Simulation summary

Calculations on a Bi dopant on a S site (Bi_{S}) in ordered ZnSe0.25S0.75 (space group P-43m, No. 215) (ordered alloy) with r2SCAN (remark: the spin is unsure; this charge state isn't settled) yield an on-site magnetic moment of Bi in the +1 charge state, integrated over the PAW sphere of 0.85 μ_B and an on-site magnetic moment of Bi in the 0 charge state, integrated over the PAW sphere of 0.42 μ_B.